Simulation summary

formula & space group & functional & result \\
\hline
LaLiBi2 & No. 129 & PET-OMat-S (machine-learned potential) & enthalpy of formation -0.7 eV atom⁻¹ \\
MgNiAl2 & Cmcm & r2SCAN & D_calc 3.672 g/cm³; avg. NN distance r_NN 2.476 Å; a-axis length 3.884 Å; lattice constant b 9.027 Å; lattice constant c 7.066 Å; average Mg-site bond length (13 nearest neighbors) 2.941 Å \\